First-principles data

According to DFT-LDA, substitutional Br on the Se site (BrSe) (next to 1 Mo and 2 Re) in a sheet of ReMoTaSe6 (1 in 18) (remark: doubtful) has an ionization energy of 4.4 eV.